Simulation summary

[harmonic transition-state theory on optB88-vdW//rev-vdW-DF2] reaction N2H4* → 2 NH2* on Ru(0001) precovered with 1.3 chd per nm², 1.59 nm² cell, chd: 1,3-cyclohexadiene (remark: the same calculation in rev-vdW-DF2 missed its lab check on clean surfaces' barriers; the search may have missed a lower arrangement of the layer): log10 of the forward rate constant in s⁻¹ (200 °C) = 11.7, log10 of the forward rate constant in s⁻¹ (300 °C) = 11.9, log10 of the forward rate constant in s⁻¹ (400 °C) = 12.2, log10 of the backward rate constant in s⁻¹ (300 °C, per site at unit coverages) = -4.8
[harmonic transition-state theory on RPBE//rev-vdW-DF2] reaction MoO2(acac)2* + H* → MoO2(acac)* + Hacac* on Mo(110) precovered with 4.6 H per nm², 1.75 nm² cell, Hacac: acetylacetone (enol), acac: acetylacetonate (remark: an adsorbed state may be short-lived; the barrier may be too high, as the path starts above the reactants' lowest state; the barrier may be too low, as DFT didn't follow the whole path; a lower path may have been missed; only an estimate, as no saddle converged; may be too fast, as any rise to the separated fragments isn't counted): log10 of the forward rate constant in s⁻¹ (200 °C, per site at unit coverages) = -8.5, log10 of the forward rate constant in s⁻¹ (300 °C, per site at unit coverages) = -4.5, log10 of the forward rate constant in s⁻¹ (400 °C, per site at unit coverages) = -1.7
[DFT-PBEsol] diffusion of S along the Σ9 (114)[1-10] symmetric tilt grain boundary of fcc Rh (remark: the same calculation in r2SCAN missed its lab check): migration barrier of the pair of substitutional S and a vacancy on Rh sites (along [1-10]) = 0.98 eV, migration barrier of the pair of substitutional S and a vacancy on Rh sites (along [22-1]) = 1.49 eV, migration barrier of the S interstitial or interstitialcy (along [1-10]) = 1.02 eV, migration barrier of the S interstitial or interstitialcy (along [22-1]) = 2.57 eV
[r²SCAN+rVV10] hydroxylated α-Al2O3(0001) with a bridging OH density of 15.3 nm⁻², band of the skeletal bend at CH bonded to two C (mixed with the C-C stretch of CH bonded to two C; skeletal bend at C bonded to two C and Si; the 2nd highest in wavenumber of 4 such; one mode per cell) at the reacting site after the step O-H* + SiPh(OMe)3 → O-SiPh(OMe)2* + MeOH, 1.4 nm² cell (remark: the product may have lower forms): share of the named motion in the band = 44 %
[DFT-PBEsol] α-cristobalite SiO2(101) with 4.9 single silanols per nm², band of the bend of OH bonded to Si (the higher in wavenumber of 2 such; one mode per cell) at the reacting site after the step O-Ru(C5H5)* + H2O + H2O → O-Ru(OH)* + CpH + H2O (earlier: RuCp2 binds at O-H and loses Cp as CpH), 1.6 nm² cell (remark: such values missed their lab check in r2SCAN+rVV10; the product may have lower forms): harmonic wavenumber = 1121 cm-1
[PW6B95-D3(BJ)//ωB97X-D3(BJ)] the product complex of the gas-phase protolysis Si(NH2)(OCH3)3 + NH3 → Si(NH2)2(OCH3)2 + CH3OH, singlet (remark: not checked against measurements): enthalpy at 298 K relative to the separated reactants = 19.4 kJ/mol
[RPBE//rev-vdW-DF2] CH2C(C)CC* dissociation to CHC(C)CC* + H* on the RuAl(110) surface exposing both Al and Ru: activation barrier from the adsorbed reactant = 1.22 eV
[DD-r²SCAN] m-hafnium oxide, (F_i–Sr_Hf) defect complex, in its lowest form at each charge (remark: not checked against measurements): relaxation volume (charge -3, Fermi level at the valence band top) = 20.3 Å³, relaxation volume (charge -3, Fermi level at the conduction band bottom) = 16.6 Å³, slope of the formation energy with tensile biaxial strain in the (001) plane (charge -3, Fermi level at the valence band top) = -271 meV/%, slope of the formation energy with tensile strain under uniaxial stress along [100] (charge -3, Fermi level at the valence band top) = -189 meV/%